First-principles data

Crystal  Space group  Theory  Result
LiTiVO4  Imma  r2SCAN+U  crystal density 3.83 g/cm³; energy above the lowest-energy combination of other phases -5 meV atom⁻¹
AgRbPO₄  P2/c  r2SCAN  crystal density 3.93 g/cm³; cohesive energy 4.41 eV atom⁻¹